Simulation summary

formula  symmetry  system  theory  remark  density of electronic states g(E) within roughly 0.2 eV on either side of the Fermi level [states/eV per atom]
monoclinic CuAu2Pt3  C2/m  (100) surface plane, 12.9 Å film  BLYP  doubtful  0.588